Simulation summary

LAK predicts that Cs2NaCrI6 [P-3m1, trigonal] has a largest spin moment on one atom of 3.195 μB. PBEsol gives Ag2FeSnS4 [Fmm2, orthorhombic] (-1% biaxial strain in the (001) plane) a largest spin moment on one atom of 3.027 μB, an energy relative to the unstrained cell of 0.858 meV/atom and a mean in-plane stress, positive in tension of -0.601 GPa.